{"formula": "divanadium nitride", "sg": "P-31m, no. 162", "case": "Ru solute, rich limits set by the pure elements or spontaneous vacancies, ignoring other compounds", "xc": "optB86b-vdW on r²SCAN geometries", "remark": "the same calculation in r2SCAN missed its lab check; this route is in doubt", "equilibrium E_a for V-vacancy-assisted diffusion from the ground-state site, V-rich [eV]": 5.12, "equilibrium activation energy for diffusion by the V vacancy mechanism, relative to its most stable site (N-rich limit) [eV]": 3.48}